First-principles data

[MS2] Co1 Si1 V1 [Pnma], (100) facet, t_film = 8.8 Å: density of electronic states g(E) within roughly 0.2 eV on either side of the Fermi level = 0.637 states/eV per atom
[PBE] Ge2 Si4 W3, film with its surfaces parallel to the (100) planes, approximately 12 Å in thickness, {112}-oriented in the parent tetragonal frame, tantalum in place of the outermost silicon: density of electronic states g(E) within roughly 0.2 eV on either side of the Fermi level = 0.376 states/eV per atom
[PBEsol+D3(BJ)] Se3 Sn2 Te3 Zn2 [Cm], isolated sheet, 2 monolayers: density of electronic states g(E) within roughly 0.2 eV on either side of the Fermi level = 0.348 states/eV per atom
[PBE+D3(BJ)] Pt1 S1 Se3 V1 [Pm], isolated sheet, 2 monolayers: density of electronic states g(E) within roughly 0.2 eV on either side of the Fermi level = 0.376 states/eV per atom, spin polarization P close to the Fermi level = 60.41 %, maximum site-projected spin moment = 1.068 μB
[optB86b-vdW] B2 nickel monoaluminide [Pm-3m]: density of electronic states g(E) within roughly 0.2 eV on either side of the Fermi level = 0.419 states/eV per atom
[PBE] Cu1 La1 O1 Sb1 [P4/nmm], (100) facet, t_film = 8.2 Å: density of electronic states g(E) within roughly 0.2 eV on either side of the Fermi level = 0.381 states/eV per atom
[PBEsol] As3 Sn4 [R-3m], (10-11) facet, t_film = 3.5 Å (remark: doubtful): density of electronic states g(E) within roughly 0.2 eV on either side of the Fermi level = 0.362 states/eV per atom
[LDA] TaSnS4 [P2/m]: density of electronic states g(E) within roughly 0.2 eV on either side of the Fermi level = 0.390 states/eV per atom